Computed values

| compound | symmetry | system | functional | charge-state transition level (+/0) referenced to the VBM [eV] | charge-state transition level (+/0) under the CBM [eV] | charge-state transition level (0/-) referenced to the VBM [eV] | charge-state transition level (0/-) under the CBM [eV] |
|---|---|---|---|---|---|---|---|
| defect chalcopyrite ZnGa2Te4 | I-4 | Cr on Zn's site | HSE06 | 0.05 | 1.75 | 1.02 | 0.78 |